Simulation summary

Within rev-vdW-DF2, the band of the Si-O stretch of OH bonded to Si (2 modes per cell) at the reacting site after the step Ge-O-H* + Hf(NMe2)4 → Ge-O-Hf(NMe2)3* + HNMe2 (earlier: GeCl4 binds at O-H and loses Cl as HCl, then H2O replaces the grafted group's Cl with OH, releasing HCl (three times)) on Q³ α-cristobalite SiO$_2$(101) surface (4.9 SiOH nm⁻²) (computational cell 1.6 nm² in area) (remark: such values missed their lab check in r2SCAN+rVV10; the product may have lower forms) is found to have an intensity-weighted ⟨ν̃_harm⟩ of 914 cm^-1.